Simulation summary

formula & space group & case & theory & energy relative to the unstrained cell [meV/atom] & mean in-plane stress, positive in tension [GPa] \\
\hline
anatase TiO2 & I41/amd & +2% biaxial strain in the (001) plane & Buckingham (force field) & 11.53 & 7.917 \\
monoclinic ordered Cd$_{0.25}$Hg$_{0.25}$Zn$_{0.5}$Te & Pm, #6 & -1.2% (001) biaxial strain & PET-OMat-S (machine-learned potential) & 1.984 & -0.807 \\